Calculated properties

tetragonal CaIr₂Si₂ (I4/mmm) | phonons alone in r²SCAN, at 300 K | 300 K mean free path of conduction electrons 15.8 nm
Sc2InN (P63/mmc) | r²SCAN+rVV10, for the best-conducting or the mean polarisation | lowest plasmon energy for the electric field along the most conductive direction or averaged over directions 13.04 eV
monoclinic SeIBr (Cm) | r²SCAN+rVV10 | ρ_calc 4.92 g/cc | decomposition energy (negative if stable) 94 meV per atom | cohesive energy 1.83 eV per atom
defect chalcopyrite CdAl₂Te₄, wavelength: 2090 | crystal optics for second-harmonic generation (r²SCAN+rVV10's bands, shifted to HSE06's gap) | birefringence value (Δn) at λ = 2090 nm 0.008